Calculated properties

[mBJ] orthorhombic ordered Hf0.25Zr0.25Ti0.5O2 (No. 44), +1.6% biaxial strain in the (001) plane: theoretical lowest direct band-gap energy E_dir = 3.422 eV